Calculated properties

Q: What does PBEsol+SOC give for the tetragonal Co$_{2}$CaB$_{2}$N (100) surface (space group I4/mmm, no. 139) (thickness t = 3.4 Å) (remark: doubtful: it includes the strain energy of another functional's geometry)?
A: The surface energy is 2.26 J/m².

Q: What does WC give for a neutral K-site vacancy in hexagonal ZnKSb (space group P$\bar{6}$m2, no. 187) (relative to the pure elements, supercell of 24 atoms) (remark: doubtful: it includes the strain energy of another functional's geometry)?
A: The defect formation energy is 2.02 eV.

Q: What does r²SCAN give for a Ga atom occupying a Ge lattice site (site 3 of 3) in orthorhombic AgPt$_{3}$La$_{2}$Ge$_{4}$ (space group C222, no. 21) (1/12 substitution)?
A: The lattice constant a is 6.257 Å, the lattice constant b is 6.274 Å, the lattice constant c is 10.09 Å, the mean distance from the doped site to its 5 nearest neighbours is 2.580 Å and the change in volume per atom is 0.066 %.

Task: estimate the HSE06 result for the orthorhombic ZnBaCl$_{4}$ (001) surface (space group Pbcn, no. 60) (thickness t = 3.4 Å).
Answer: calculated band gap 5.85 eV

Task: estimate the GGA-PBEsol result for a Se atom occupying an As lattice site (next to 1 Ca, 3 Y and 2 Zr) in monoclinic ZrY$_{2}$CaAs$_{4}$ (space group P2/m, no. 10) (1/16 substitution).
Answer: substitution energy -1.06 eV

Q: What does HSE06 give for the rhombohedral CoSrGe$_{2}$ (11$\bar{2}$0) surface (space group R$\bar{3}$m, no. 166) (thickness t = 4.0 Å)?
A: The net moment is 0.41 μB per atom.

As measured, PbO (phase not stated) has a density of 9.6 g/cm³.
Task: estimate the HSE06 result for PbO (space group P212121).
Answer: lattice constant a 5.309 Å, lattice constant b 5.641 Å, lattice constant c 11.06 Å, density 8.951 g/cm³, mean distance to the nearest neighbour 2.207 Å and shortest distance between two atoms 2.205 Å

Q: What does HSE06+D3(BJ) give for a neutral Te-site vacancy (site 1 of 4) in trigonal Sn$_{4}$S$_{3}$SeTe$_{4}$ (space group P3m1, no. 156) (relative to the pure elements, supercell of 36 atoms) (remark: doubtful: it includes the strain energy of another functional's geometry)?
A: The defect formation energy is 0.52 eV.

Task: estimate the PBEsol+DMFT result for the tetragonal ZrNi$_{2}$Ge$_{2}$ (100) surface (space group I4/mmm, no. 139) (thickness t = 3.8 Å).
Answer: largest lasting moment of a d shell in the paramagnet 0.056 μB, largest instantaneous moment of a d shell 0.988 μB and mass enhancement of the quasiparticles 1.148

Task: estimate the r²SCAN result for Li substituting for Na in NaBiF6 (space group R-3) (1 in 4).
Answer: substitution energy 0.05 eV

Q: What does GGA-PBEsol give for the (100) surface of RuRhNi2 (space group I-4m2) (7.2 Å film)?
A: The surface energy is 2.99 J/m².

Task: estimate the v2-sregTM result for the (010) surface of Mg2Pt3Al (space group Cmmm) (18.5 Å film).
Answer: work function 4.56 eV

Q: What does PET-MAD-S 1.6 (machine-learned potential) give for orthorhombic ZnPtHf (space group Cmcm, no. 63)?
A: The bulk modulus is 152 GPa.

Task: estimate the LDA result for a neutral Al-on-P antisite (site 5 of 7) in rhombohedral Al$_{5}$GaInP$_{7}$ (space group R3m, no. 160) (calculated in a cell of 42 atoms).
Answer: calculated widest gap near the Fermi level 0.483 eV and calculated gap between filled and empty levels 0.000 eV

Task: estimate the GGA-PBEsol result for an Ag atom occupying a Mg lattice site in tetragonal ordered Mg$_{0.5}$Zn$_{0.5}$Se (space group I$\bar{4}$2d, no. 122) (1/8 substitution).
Answer: substitution energy 3.01 eV

Q: What does HSE06 give for the orthorhombic InCuAg$_{3}$ (100) surface (space group Pnma, no. 62) (thickness t = 10.5 Å)?
A: The calculated band gap is 0.00 eV.

Q: What does HSE06 give for a neutral Te-site vacancy in rhombohedral BiSc$_{2}$Te (space group R3m, no. 160) (calculated in a cell of 28 atoms)?
A: The density of states within about 0.4 eV of the Fermi level is 0.539 states/eV per atom.

Q: What does r2SCAN+SOC give for a neutral Si-on-Sn antisite (site 2 of 3) in Sn3Ge2Si3 (space group P3m1) (32-atom cell, from the pure elements) (remark: doubtful: it includes the strain energy of another functional's geometry)?
A: The defect formation energy is -0.06 eV.

Task: estimate the GGA-PBEsol result for the tetragonal Ni$_{2}$WTi$_{3}$ (110) surface (space group P4/mmm, no. 123) (thickness t = 4.4 Å) (remark: doubtful).
Answer: density of states within about 0.2 eV of the Fermi level 1.279 states/eV per atom

Q: What does GAM give for Co substituting for Cu in PdCuAl2 (space group P4/mmm) (1 in 8) (remark: doubtful: it includes the strain energy of another functional's geometry)?
A: The substitution energy is -0.39 eV.

Q: What does SCAN0 give for a neutral S-site vacancy in gamma-calcium sulphate (space group P6$_{4}$22, no. 181) (calculated in a cell of 54 atoms)?
A: The calculated widest gap near the Fermi level is 4.179 eV, the calculated gap between filled and empty levels is 4.179 eV, the net spin moment of the cell is 2 μB and the largest spin moment on one atom is 0.507 μB.

Q: What does GGA-PBEsol give for a Cu atom occupying an Ag lattice site in tetragonal AgCo$_{3}$Ti$_{8}$ (space group P4/mmm, no. 123) (1/4 substitution)?
A: The substitution energy is 0.08 eV.

Task: estimate the WC result for hexagonal Ga$_{3}$Ba$_{2}$Ge (space group P6/mmm, no. 191).
Answer: energy of formation -0.55 eV per atom

Q: What does GGA-PBEsol give for the tetragonal AlFe$_{5}$Mn$_{2}$ (100) surface (space group I4/mmm, no. 139) (thickness t = 5.8 Å) (remark: doubtful)?
A: The mean distance to the nearest neighbour is 2.348 Å, the distance between the film's outermost nuclei is 4.177 Å and the shortest distance between two atoms is 2.238 Å.